Computed values

r²SCAN+SOC predicts that B20 AlPt (remark: doubtful) has a mean density of states in a window of roughly ±0.4 eV centred on EF of 0.185 states/eV per atom. hybrid DFT (HSE06) predicts that Mo(Nb) (site 2 of 2) in V₃Nb₂HfN₆ (space group P3m1, no. 156) (1/8 substitution) has a mean density of states in a window of roughly ±0.4 eV centred on EF of 0.199 states/eV per atom. DFT (r2SCAN) gives Ir(Co) (site 2 of 2) in NiCo₄Si₁₀ (space group I4/mmm, no. 139) (doped with 25% iridium) a mean density of states in a window of roughly ±0.4 eV centred on EF of 0.256 states/eV per atom. DFT (LDA) gives Ga(Au) (site 2 of 4) in Sn₅Cu₂AgAu₄ (space group P3m1, no. 156) (1/12 substitution) a mean density of states in a window of roughly ±0.4 eV centred on EF of 0.386 states/eV per atom. DFT (PBEsol) predicts that Ag(Pd) (site 3 of 3) in Pd₈SbP₂ (space group C2/m, no. 12) (doped with 6.25% silver) has a mean density of states in a window of roughly ±0.4 eV centred on EF of 0.374 states/eV per atom. DFT (r2SCAN) predicts that Sn₆Cu₅Au (space group P3̄1m, no. 162) has a mean density of states in a window of roughly ±0.4 eV centred on EF of 0.318 states/eV per atom. MGGAC gives Zn(Cu) (next to 6 Cu and 6 Ni) in Cu₂NiCo (space group P6̄m2, no. 187) (doped with 25% zinc) a mean density of states in a window of roughly ±0.4 eV centred on EF of 0.580 states/eV per atom, a near-EF spin polarization of -35.33 %, a net spin magnetic moment per cell of 4.353 μB and a largest atomic spin magnetic moment of 1.993 μB. v2-sregTM predicts that V(N)[0] (site 1 of 3) in Nb₂ZrN₃ (space group P6̄m2, no. 187) (periodic cell with 48 atoms) has a mean density of states in a window of roughly ±0.4 eV centred on EF of 0.335 states/eV per atom. DFT (r2SCAN) gives Ta3VPt8Ni4 (space group I222) a mean density of states in a window of roughly ±0.4 eV centred on EF of 0.575 states/eV per atom, a near-EF spin polarization of 18.42 %, a largest atomic spin magnetic moment of 1.351 μB and a TaPt₂Ni–VPt₂Ni mixing energy (I4̄m2 endmembers as reference) of 0.097 meV atom⁻¹. DFT (PBEsol) predicts that Ta(Y) in CuPt₃Y₂ (space group P6₃/mmc, no. 194) (1/12 substitution) has a mean density of states in a window of roughly ±0.4 eV centred on EF of 0.503 states/eV per atom. MVS predicts that Pd₃Y₄Ge (space group Pmm2, no. 25) has a mean density of states in a window of roughly ±0.4 eV centred on EF of 0.645 states/eV per atom. BEEF-vdW predicts that Se(P) in neptunium phosphide (space group Fm3̄m, no. 225) (doped with 12.5% selenium) has a mean density of states in a window of roughly ±0.4 eV centred on EF of 2.562 states/eV per atom, a near-EF spin polarization of 87.84 %, a net spin magnetic moment per cell of 31.01 μB and a largest atomic spin magnetic moment of 3.700 μB.